PtNi$_3$Y$_4$ (space group Pmm2, orthorhombic) by r²SCAN (remark: metallic, and in good metals electrons carry most of the heat) → B/G 3.82, v$_l$ 3.96 km s⁻¹, shear wave velocity 1.75 km s⁻¹, average sound velocity 1.97 km s⁻¹, θ$_D$ 214 K, minimum phonon thermal conductivity 0.55 W m-1 K-1
MgCu4Sn-type Ni$_4$MgGd by r²SCAN → interband part of Im ε(ω) at a photon energy of 3 eV 11, interband part of Im ε(ω) at a photon energy of 5 eV 9.3